Relaxed structures from a DFT study of S substituting for Ti at the coincidence interface of C54 TiSi2(001) with N-terminated TiN(111)

They can include metastable forms and reference structures, such as a clean host or a free molecule. Learned potentials proposed many of the starting structures, and made any amorphous part.

A periodic cell (N76SSi80Ti96), relaxed in r2SCAN with the first 59 atoms held:
253
Lattice="11.873 4.1324 0 2.3153 12.3972 0 0.3063 0.0938 21.0042" pbc="T T T"
Ti 1.578 0.713 17.341
Ti 7.681 5.336 17.333
Ti 9.275 7.725 17.336
Ti 6.421 7.929 17.324
Ti 3.5 8.15 17.324
Ti 5.175 10.5 17.3
Ti 6.746 12.921 17.267
Ti 6.043 2.951 17.36
Ti 3.167 3.127 17.389
Ti 10.599 5.1 17.385
Ti 4.798 5.538 17.368
Ti 1.856 5.755 17.435
Ti 12.162 7.48 17.368
Ti 10.864 10.109 17.398
Ti 7.993 10.312 17.367
Ti 2.295 10.737 17.427
Ti 12.488 12.507 17.434
Ti 9.603 12.75 17.401
Ti 11.27 15.127 17.386
N 4.554 2.164 18.408
N 10.671 6.753 18.432
N 7.794 7.007 18.414
N 2.052 7.411 18.446
N 1.678 2.338 18.463
N 6.182 4.607 18.523
N 6.521 9.55 18.486
N 5.36 12.186 18.52
N 9.073 4.479 18.644
N 9.327 9.389 18.632
N 3.772 9.729 18.599
N 10.901 11.841 18.568
N 8.017 12.063 18.587
N 9.78 14.42 18.577
N 14.333 16.489 18.624
N 12.162 9.112 18.674
N 12.675 14.261 18.685
N 3.288 4.793 19.037
N 4.884 7.175 19.005
Ti 4.228 11.303 19.947
Si 6.691 12.444 19.869
Si 4.202 8.616 19.964
Ti 9.151 11.1 19.983
Si 9.044 5.598 20.117
Ti 6.818 7.095 20.14
Ti 11.35 15.359 20.13
Si 1.913 1.937 20.195
Ti 4.386 2.995 20.168
Si 6.701 4.378 20.225
Si 4.327 5.831 20.167
Ti 11.506 7.205 20.189
Si 9.211 8.439 20.199
Si 6.61 9.917 20.213
Si 9.079 14.273 20.209
Si 11.72 4.642 20.271
Ti 1.909 7.104 20.342
Si 11.635 9.757 20.302
Si 11.436 12.152 20.262
Si 13.279 13.705 20.264
Si 2.072 4.324 20.4
Ti 2.785 9.027 1.194
Ti 7.58 9.028 1.241
Si 7.551 11.788 1.203
Ti 5.234 13.223 1.165
Ti 9.971 4.913 1.281
Ti 5.217 4.96 1.308
Si 5.187 7.679 1.306
Si 9.967 10.402 1.341
Si 5.196 10.533 1.263
Si 2.746 11.741 1.267
Ti 9.928 13.169 1.267
Si 12.337 14.646 1.335
Si 0.553 2.239 1.414
Si 5.268 2.217 1.395
Si 7.539 3.518 1.368
Si 2.875 3.554 1.402
Si 2.918 6.288 1.361
Si 7.674 6.321 1.364
Si 9.935 7.604 1.39
Ti 12.388 9.054 1.47
Si 12.273 11.732 1.502
Si 7.65 10.446 3.331
Si 5.15 11.827 3.339
Ti 0.503 0.754 3.434
Si 2.834 7.654 3.433
Ti 5.221 9.082 3.406
Si 2.898 10.433 3.411
Si 2.891 2.152 3.451
Si 5.176 3.512 3.5
Si 9.914 3.529 3.478
Ti 2.852 4.927 3.521
Ti 7.606 4.915 3.517
Si 10.041 6.29 3.49
Si 5.271 6.362 3.475
Si 7.616 7.635 3.451
Ti 10.012 9.029 3.485
Si 9.966 11.762 3.483
Ti 7.561 13.163 3.45
Ti 12.325 13.22 3.489
Si 9.959 14.583 3.485
Si 12.312 7.618 3.565
Si 12.409 10.474 3.579
Ti 6.457 11.156 5.418
Si 6.482 8.362 5.514
Si 1.847 8.541 5.51
Si 8.774 9.773 5.521
Si 4.086 12.37 5.519
Si 3.971 1.446 5.602
Si 8.839 4.213 5.645
Si 1.543 5.388 5.631
Si 11.197 5.377 5.589
Si 6.322 5.547 5.626
Si 4.04 9.834 5.591
Si 8.806 12.518 5.597
Si 11.099 13.832 5.649
Ti 13.463 15.192 5.577
Ti 1.633 2.716 5.675
Ti 6.396 2.859 5.701
Si 4.054 4.251 5.667
Ti 4.04 7.05 5.682
Ti 8.843 6.955 5.666
Si 11.164 8.452 5.676
Ti 11.174 11.059 5.729
Si 1.714 7.102 7.397
Si 11.155 6.791 7.494
Si 6.368 9.796 7.49
Si 8.41 8.541 7.589
Ti 6.402 6.989 7.708
Ti 8.718 11.043 7.731
Si 6.468 12.293 7.665
Si 13.246 13.802 7.727
Si 4.69 3.06 7.818
Si 11.245 4.007 7.776
Si 8.785 5.527 7.844
Si 3.753 5.665 7.79
Si 4.393 8.565 7.843
Si 10.983 12.568 7.774
Si 8.758 13.74 7.828
Ti 11.098 15.228 7.84
Si 2.584 1.692 7.876
Si 1.665 4.027 7.87
Si 6.68 4.417 7.893
Si 11.435 10.222 8.296
S 3.686 11.549 8.601
Si 9.644 9.238 9.513
Si 3.152 9.633 9.532
Si 8.148 7.023 9.559
Ti 1.867 5.807 9.823
Ti 12.024 7.645 9.927
Si 5.844 8.174 9.86
Si 7.466 10.82 9.861
Ti 12.533 12.556 9.891
Ti 6.105 2.921 10.027
Ti 3.198 3.128 9.957
Ti 10.454 5.162 9.952
Ti 4.973 5.539 9.981
Ti 9.669 12.648 9.999
Si 1.626 0.693 10.208
Si 11.322 15.15 10.284
N 6.553 9.56 10.782
N 3.331 4.854 11.03
N 4.581 2.24 11.134
N 1.65 2.378 11.084
N 11.999 4.287 11.078
N 10.682 6.763 11.147
N 5.003 7.249 11.11
N 1.999 7.431 11.081
N 12.322 9.158 11.146
N 8.094 11.922 11.11
N 9.106 4.298 11.208
N 6.22 4.582 11.169
N 7.838 6.998 11.248
N 9.394 9.395 11.231
N 3.603 9.813 11.196
N 11.018 11.83 11.18
N 5.155 12.299 11.191
N 12.546 14.21 11.198
N 9.839 14.396 11.16
Ti 1.855 4.118 12.349
Ti 3.358 6.517 12.256
Ti 10.816 8.425 12.341
Ti 2.096 9.052 12.335
Ti 12.346 10.817 12.302
Ti 6.551 11.354 12.332
Ti 8.21 13.665 12.326
Ti 3.118 1.535 12.373
Ti 7.534 3.69 12.418
Ti 4.664 3.928 12.401
Ti 12.078 5.87 12.445
Ti 9.232 6.041 12.351
Ti 6.333 6.227 12.391
Ti 7.925 8.662 12.376
Ti 4.979 8.879 12.38
Ti 9.543 11.038 12.383
Ti 3.708 11.472 12.356
Ti 12.847 15.833 12.436
Ti 11.097 13.434 12.483
N 1.566 0.769 13.642
N 6.056 2.936 13.625
N 3.173 3.174 13.644
N 10.584 5.111 13.634
N 7.703 5.322 13.641
N 4.782 5.566 13.614
N 1.912 5.777 13.602
N 12.197 7.535 13.624
N 9.294 7.722 13.613
N 6.4 7.937 13.591
N 3.509 8.142 13.588
N 10.901 10.107 13.641
N 7.996 10.332 13.578
N 5.124 10.543 13.579
N 2.265 10.727 13.644
N 12.506 12.486 13.64
N 9.612 12.718 13.64
N 6.744 12.945 13.614
N 11.279 15.118 13.674
Ti 7.765 6.989 14.847
Ti 4.912 7.2 14.837
Ti 6.515 9.596 14.845
Ti 3.637 9.829 14.849
Ti 8.139 11.972 14.831
Ti 5.23 12.19 14.83
Ti 4.56 2.233 14.852
Ti 1.675 2.451 14.895
Ti 11.932 4.156 14.918
Ti 9.081 4.382 14.878
Ti 6.178 4.597 14.921
Ti 3.303 4.833 14.888
Ti 10.67 6.775 14.877
Ti 2.032 7.412 14.907
Ti 12.284 9.169 14.881
Ti 9.396 9.398 14.866
Ti 11.022 11.779 14.933
Ti 12.656 14.163 14.91
Ti 9.763 14.388 14.897
N 3.058 1.49 16.08
N 7.576 3.653 16.125
N 4.665 3.884 16.129
N 1.798 4.108 16.14
N 12.066 5.823 16.117
N 9.182 6.049 16.121
N 6.269 6.256 16.113
N 3.401 6.472 16.144
N 10.785 8.463 16.115
N 7.889 8.658 16.08
N 5.02 8.85 16.07
N 2.137 9.077 16.146
N 9.498 11.061 16.145
N 6.639 11.253 16.051
N 3.767 11.46 16.126
N 8.258 13.673 16.085
N 12.398 10.832 16.165
N 11.133 13.453 16.157
N 12.772 15.821 16.156

A periodic cell (N76SSi80Ti96), relaxed in r2SCAN with the first 59 atoms held:
253
Lattice="11.873 4.1324 0 2.3153 12.3972 0 0.3063 0.0938 21.0042" pbc="T T T"
Ti 1.578 0.713 17.341
Ti 7.681 5.336 17.333
Ti 9.275 7.725 17.336
Ti 6.421 7.929 17.324
Ti 3.5 8.15 17.324
Ti 5.175 10.5 17.3
Ti 6.746 12.921 17.267
Ti 6.043 2.951 17.36
Ti 3.167 3.127 17.389
Ti 10.599 5.1 17.385
Ti 4.798 5.538 17.368
Ti 1.856 5.755 17.435
Ti 12.162 7.48 17.368
Ti 10.864 10.109 17.398
Ti 7.993 10.312 17.367
Ti 2.295 10.737 17.427
Ti 12.488 12.507 17.434
Ti 9.603 12.75 17.401
Ti 11.27 15.127 17.386
N 4.554 2.164 18.408
N 10.671 6.753 18.432
N 7.794 7.007 18.414
N 2.052 7.411 18.446
N 1.678 2.338 18.463
N 6.182 4.607 18.523
N 6.521 9.55 18.486
N 5.36 12.186 18.52
N 9.073 4.479 18.644
N 9.327 9.389 18.632
N 3.772 9.729 18.599
N 10.901 11.841 18.568
N 8.017 12.063 18.587
N 9.78 14.42 18.577
N 14.333 16.489 18.624
N 12.162 9.112 18.674
N 12.675 14.261 18.685
N 3.288 4.793 19.037
N 4.884 7.175 19.005
Ti 4.228 11.303 19.947
Si 6.691 12.444 19.869
Si 4.202 8.616 19.964
Ti 9.151 11.1 19.983
Si 9.044 5.598 20.117
Ti 6.818 7.095 20.14
Ti 11.35 15.359 20.13
Si 1.913 1.937 20.195
Ti 4.386 2.995 20.168
Si 6.701 4.378 20.225
Si 4.327 5.831 20.167
Ti 11.506 7.205 20.189
Si 9.211 8.439 20.199
Si 6.61 9.917 20.213
Si 9.079 14.273 20.209
Si 11.72 4.642 20.271
Ti 1.909 7.104 20.342
Si 11.635 9.757 20.302
Si 11.436 12.152 20.262
Si 13.279 13.705 20.264
Si 2.072 4.324 20.4
Ti 2.789 9.075 1.194
Ti 7.585 9.083 1.244
Si 7.55 11.84 1.212
Ti 5.239 13.265 1.178
Ti 5.229 5.008 1.297
Ti 9.974 4.962 1.278
Si 5.187 7.728 1.292
Si 9.969 10.461 1.328
Si 5.21 10.593 1.264
Si 2.76 11.787 1.266
Ti 9.938 13.218 1.266
Si 12.34 14.691 1.327
Si 0.55 2.278 1.398
Si 5.271 2.264 1.395
Si 2.891 3.608 1.398
Si 7.548 3.564 1.36
Si 2.926 6.342 1.363
Si 7.675 6.373 1.359
Si 9.941 7.66 1.373
Ti 12.395 9.107 1.448
Si 12.279 11.778 1.495
Ti 0.466 0.822 3.426
Si 2.878 2.223 3.441
Si 2.781 7.721 3.441
Si 7.551 7.704 3.433
Ti 5.187 9.136 3.385
Si 2.859 10.502 3.401
Si 7.589 10.52 3.356
Si 5.117 11.881 3.372
Si 5.162 3.586 3.484
Si 9.883 3.59 3.47
Ti 2.817 4.993 3.511
Ti 7.567 4.978 3.496
Si 5.231 6.415 3.468
Si 9.982 6.358 3.472
Si 12.269 7.695 3.503
Ti 9.943 9.1 3.45
Si 9.923 11.824 3.471
Ti 7.53 13.23 3.462
Ti 12.281 13.274 3.47
Si 9.934 14.649 3.481
Si 12.365 10.528 3.562
Si 6.422 8.467 5.5
Si 1.765 8.639 5.508
Si 3.997 9.834 5.528
Si 8.739 9.865 5.509
Ti 6.395 11.257 5.486
Si 4.036 12.605 5.543
Si 3.987 1.591 5.61
Ti 1.608 2.924 5.571
Si 4.027 4.316 5.647
Si 8.796 4.308 5.622
Si 1.55 5.549 5.642
Si 11.132 5.54 5.562
Si 6.304 5.636 5.616
Ti 8.77 7.05 5.625
Si 11.168 8.606 5.557
Si 8.786 12.609 5.6
Si 11.079 13.902 5.633
Ti 13.502 15.326 5.572
Ti 6.38 2.948 5.707
Ti 3.993 7.108 5.673
Ti 11.148 11.172 5.709
Si 11.008 7.123 7.346
Si 1.766 7.255 7.432
Si 6.254 9.83 7.517
Si 2.521 1.745 7.624
Si 8.349 8.616 7.558
Si 10.888 4.185 7.699
Ti 6.314 7.104 7.688
Ti 8.663 11.123 7.706
Ti 3.92 11.22 7.663
Si 4.714 3.183 7.836
Si 1.7 4.068 7.839
Si 8.835 5.611 7.848
Si 3.762 5.678 7.776
Si 10.983 12.633 7.768
Si 8.748 13.796 7.831
Si 13.375 14.091 7.83
Ti 11.036 15.268 7.802
Si 6.693 4.526 7.904
Si 4.248 8.599 7.867
Si 6.286 12.2 7.968
Si 11.424 10.313 8.315
S 0.632 1.016 8.827
Si 8.199 7.068 9.525
Si 9.575 9.332 9.483
Si 3.12 9.624 9.594
Ti 1.847 5.765 9.83
Si 5.854 8.164 9.873
Si 7.399 10.866 9.857
Ti 12.583 12.527 9.871
Ti 6.123 2.912 10.021
Ti 3.2 3.087 9.953
Ti 4.983 5.525 9.968
Ti 12.081 7.457 9.981
Ti 9.672 12.65 10.002
Si 3.798 11.893 10.19
Si 11.403 15.244 10.266
N 6.566 9.545 10.791
N 3.34 4.824 11.011
N 4.579 2.206 11.108
N 1.682 2.443 11.125
N 5.022 7.228 11.117
N 2.007 7.4 11.086
N 12.326 9.104 11.119
N 8.107 11.908 11.116
N 9.843 14.385 11.141
N 6.224 4.561 11.165
N 10.753 6.752 11.208
N 7.881 6.964 11.213
N 9.428 9.377 11.219
N 11.025 11.826 11.178
N 5.156 12.153 11.24
N 12.555 14.194 11.182
N 9.122 4.256 11.287
N 3.634 9.806 11.277
N 2.509 12.301 11.33
Ti 3.37 6.496 12.25
Ti 3.077 1.463 12.282
Ti 12.142 5.792 12.342
Ti 9.314 5.987 12.252
Ti 10.845 8.443 12.35
Ti 2.102 9.026 12.345
Ti 12.343 10.801 12.293
Ti 8.206 13.643 12.334
Ti 7.528 3.652 12.411
Ti 4.667 3.902 12.397
Ti 1.87 4.113 12.363
Ti 6.363 6.199 12.385
Ti 7.958 8.624 12.362
Ti 5.002 8.839 12.403
Ti 9.553 11.03 12.377
Ti 6.609 11.289 12.374
Ti 12.857 15.804 12.433
Ti 11.1 13.433 12.461
Ti 3.775 11.408 12.618
N 6.051 2.913 13.626
N 3.178 3.139 13.621
N 10.606 5.088 13.62
N 7.724 5.299 13.622
N 4.794 5.543 13.601
N 1.919 5.768 13.602
N 12.21 7.5 13.616
N 9.316 7.686 13.588
N 6.432 7.905 13.592
N 3.521 8.116 13.601
N 10.915 10.093 13.642
N 8.029 10.298 13.59
N 12.509 12.471 13.638
N 9.617 12.705 13.636
N 6.744 12.922 13.609
N 1.587 0.757 13.671
N 5.184 10.481 13.655
N 2.25 10.688 13.696
N 11.273 15.087 13.685
Ti 4.561 2.213 14.834
Ti 7.791 6.962 14.837
Ti 4.931 7.171 14.833
Ti 8.154 11.953 14.838
Ti 1.686 2.432 14.886
Ti 11.932 4.143 14.934
Ti 9.073 4.359 14.874
Ti 6.18 4.579 14.914
Ti 3.311 4.822 14.889
Ti 10.676 6.756 14.862
Ti 2.039 7.388 14.905
Ti 12.299 9.163 14.893
Ti 9.415 9.375 14.852
Ti 6.53 9.571 14.852
Ti 3.647 9.788 14.905
Ti 11.024 11.755 14.917
Ti 5.262 12.176 14.867
Ti 12.658 14.14 14.936
Ti 9.761 14.376 14.898
N 3.062 1.487 16.084
N 7.574 3.643 16.125
N 4.667 3.874 16.124
N 1.803 4.098 16.136
N 12.072 5.819 16.116
N 9.193 6.038 16.116
N 6.279 6.246 16.109
N 3.408 6.464 16.145
N 10.793 8.449 16.109
N 7.904 8.639 16.082
N 5.037 8.825 16.087
N 9.504 11.05 16.147
N 6.656 11.236 16.064
N 3.773 11.451 16.142
N 8.254 13.661 16.084
N 2.135 9.063 16.159
N 12.4 10.825 16.167
N 11.126 13.44 16.157
N 12.769 15.813 16.161

A periodic cell (N76Si80Ti97), relaxed in r2SCAN with the first 59 atoms held:
253
Lattice="11.873 4.1324 0 2.3153 12.3972 0 0.3063 0.0938 21.0042" pbc="T T T"
Ti 1.578 0.713 17.341
Ti 7.681 5.336 17.333
Ti 9.275 7.725 17.336
Ti 6.421 7.929 17.324
Ti 3.5 8.15 17.324
Ti 5.175 10.5 17.3
Ti 6.746 12.921 17.267
Ti 6.043 2.951 17.36
Ti 3.167 3.127 17.389
Ti 10.599 5.1 17.385
Ti 4.798 5.538 17.368
Ti 1.856 5.755 17.435
Ti 12.162 7.48 17.368
Ti 10.864 10.109 17.398
Ti 7.993 10.312 17.367
Ti 2.295 10.737 17.427
Ti 12.488 12.507 17.434
Ti 9.603 12.75 17.401
Ti 11.27 15.127 17.386
N 4.554 2.164 18.408
N 10.671 6.753 18.432
N 7.794 7.007 18.414
N 2.052 7.411 18.446
N 1.678 2.338 18.463
N 6.182 4.607 18.523
N 6.521 9.55 18.486
N 5.36 12.186 18.52
N 9.073 4.479 18.644
N 9.327 9.389 18.632
N 3.772 9.729 18.599
N 10.901 11.841 18.568
N 8.017 12.063 18.587
N 9.78 14.42 18.577
N 14.333 16.489 18.624
N 12.162 9.112 18.674
N 12.675 14.261 18.685
N 3.288 4.793 19.037
N 4.884 7.175 19.005
Ti 4.228 11.303 19.947
Si 6.691 12.444 19.869
Si 4.202 8.616 19.964
Ti 9.151 11.1 19.983
Si 9.044 5.598 20.117
Ti 6.818 7.095 20.14
Ti 11.35 15.359 20.13
Si 1.913 1.937 20.195
Ti 4.386 2.995 20.168
Si 6.701 4.378 20.225
Si 4.327 5.831 20.167
Ti 11.506 7.205 20.189
Si 9.211 8.439 20.199
Si 6.61 9.917 20.213
Si 9.079 14.273 20.209
Si 11.72 4.642 20.271
Ti 1.909 7.104 20.342
Si 11.635 9.757 20.302
Si 11.436 12.152 20.262
Si 13.279 13.705 20.264
Si 2.072 4.324 20.4
Ti 2.781 9.062 1.2
Si 7.538 11.815 1.218
Ti 5.225 13.248 1.187
Ti 9.966 4.946 1.281
Ti 5.219 4.99 1.303
Si 5.181 7.715 1.3
Ti 7.576 9.065 1.251
Si 9.962 10.435 1.341
Si 5.2 10.573 1.273
Si 2.743 11.768 1.276
Ti 9.926 13.197 1.268
Si 12.334 14.675 1.331
Si 5.259 2.247 1.391
Si 0.544 2.263 1.413
Si 7.54 3.546 1.36
Si 2.879 3.589 1.402
Si 2.916 6.329 1.366
Si 7.67 6.361 1.361
Si 9.933 7.651 1.381
Ti 12.385 9.086 1.46
Si 12.268 11.755 1.499
Ti 0.462 0.801 3.445
Si 2.758 7.71 3.44
Ti 5.17 9.117 3.403
Si 2.847 10.482 3.436
Si 7.573 10.496 3.369
Si 5.106 11.856 3.381
Ti 7.506 13.214 3.449
Si 2.857 2.216 3.468
Si 5.133 3.556 3.488
Si 9.879 3.564 3.471
Ti 2.803 4.978 3.514
Ti 7.543 4.957 3.492
Si 9.969 6.347 3.477
Si 5.224 6.396 3.473
Si 7.547 7.678 3.45
Si 12.271 7.672 3.541
Ti 9.945 9.074 3.484
Si 9.904 11.802 3.468
Ti 12.259 13.251 3.472
Si 9.903 14.626 3.478
Si 12.354 10.494 3.579
Si 11.063 5.468 5.534
Si 6.402 8.426 5.516
Si 1.72 8.606 5.522
Si 8.73 9.831 5.537
Ti 6.365 11.211 5.51
Si 3.894 1.506 5.616
Si 8.765 4.272 5.603
Si 6.293 5.617 5.632
Ti 3.968 7.068 5.648
Si 11.172 8.538 5.632
Si 3.965 9.761 5.588
Si 4.011 12.561 5.577
Si 8.748 12.587 5.574
Si 11.055 13.893 5.626
Ti 13.462 15.302 5.622
Ti 1.584 2.884 5.653
Ti 6.325 2.907 5.701
Si 3.999 4.295 5.657
Si 1.528 5.494 5.661
Ti 8.771 7.014 5.658
Ti 11.113 11.15 5.696
Si 10.913 6.888 7.436
Si 1.774 7.198 7.439
Si 8.406 8.632 7.627
Si 6.221 9.746 7.558
Ti 6.396 7.086 7.723
Ti 3.859 11.225 7.698
Ti 8.557 11.175 7.681
Si 10.968 12.647 7.749
Si 2.298 1.579 7.827
Si 4.554 3.055 7.781
Si 11.038 4.24 7.831
Si 8.699 5.473 7.8
Si 3.786 5.687 7.761
Si 8.734 13.807 7.82
Ti 11.008 15.262 7.777
Si 6.557 4.475 7.912
Si 4.241 8.478 7.881
Si 6.233 12.174 7.931
Si 13.338 14.092 7.861
Si 1.367 3.828 8.059
Si 11.379 10.335 8.179
Si 8.67 7.042 9.494
Si 9.403 9.834 9.493
Si 3.143 9.602 9.559
Ti 12.213 5.787 9.709
Ti 11.207 8.225 9.746
Ti 1.816 5.738 9.861
Si 7.179 10.991 9.887
Ti 12.564 12.551 9.888
Ti 6.087 2.917 10.02
Ti 3.115 3.03 9.985
Ti 4.934 5.538 9.978
Si 3.978 11.968 10.046
Ti 9.657 12.673 9.981
Si 6.35 7.912 10.139
Si 11.4 15.271 10.233
N 6.605 9.553 10.873
N 3.302 4.811 11.002
N 4.566 2.203 11.109
N 10.797 6.742 11.104
N 7.808 7.079 11.056
N 5.043 7.209 11.144
N 1.992 7.401 11.08
N 8.099 11.928 11.123
N 2.584 12.43 11.146
N 9.833 14.41 11.127
N 1.706 2.368 11.178
N 6.199 4.567 11.159
N 12.318 9.152 11.16
N 9.504 9.359 11.164
N 3.636 9.78 11.239
N 11.032 11.832 11.156
N 5.248 12.117 11.224
N 12.559 14.222 11.155
N 9.116 4.285 11.255
Ti 3.365 6.5 12.245
Ti 3.12 1.444 12.328
Ti 1.842 4.099 12.341
Ti 9.284 5.99 12.253
Ti 2.11 9.049 12.335
Ti 12.339 10.849 12.318
Ti 8.216 13.653 12.335
Ti 7.527 3.662 12.395
Ti 4.645 3.9 12.389
Ti 12.134 5.814 12.41
Ti 6.352 6.183 12.403
Ti 10.851 8.431 12.407
Ti 7.986 8.668 12.38
Ti 5 8.847 12.369
Ti 9.573 11.049 12.361
Ti 6.632 11.27 12.419
Ti 11.093 13.451 12.431
Ti 12.856 15.825 12.404
Ti 3.768 11.433 12.499
N 6.055 2.921 13.622
N 3.178 3.137 13.621
N 10.59 5.103 13.604
N 7.726 5.306 13.613
N 4.797 5.546 13.602
N 1.921 5.767 13.595
N 12.212 7.504 13.638
N 9.318 7.684 13.585
N 6.434 7.917 13.582
N 3.52 8.124 13.591
N 8.047 10.307 13.606
N 5.163 10.493 13.633
N 12.512 12.493 13.634
N 9.629 12.713 13.636
N 6.766 12.92 13.631
N 1.594 0.747 13.66
N 10.922 10.103 13.65
N 2.261 10.712 13.655
N 11.282 15.106 13.661
Ti 4.57 2.216 14.847
Ti 9.078 4.381 14.849
Ti 7.801 6.974 14.824
Ti 4.929 7.179 14.832
Ti 9.42 9.375 14.849
Ti 8.162 11.957 14.837
Ti 1.694 2.433 14.886
Ti 11.933 4.146 14.91
Ti 6.188 4.581 14.909
Ti 3.318 4.82 14.886
Ti 10.676 6.762 14.854
Ti 2.046 7.395 14.906
Ti 12.31 9.164 14.896
Ti 6.532 9.567 14.855
Ti 3.644 9.806 14.875
Ti 11.036 11.761 14.917
Ti 5.258 12.178 14.855
Ti 12.665 14.149 14.913
Ti 9.777 14.382 14.898
N 3.063 1.486 16.085
N 7.582 3.648 16.12
N 4.673 3.877 16.124
N 1.807 4.099 16.138
N 12.071 5.817 16.112
N 9.194 6.041 16.115
N 6.283 6.25 16.102
N 3.41 6.466 16.141
N 10.797 8.45 16.111
N 7.904 8.644 16.082
N 5.031 8.834 16.076
N 2.138 9.07 16.149
N 9.51 11.052 16.147
N 6.655 11.239 16.059
N 3.769 11.456 16.13
N 8.264 13.665 16.083
N 12.403 10.827 16.166
N 11.135 13.444 16.153
N 12.771 15.818 16.151
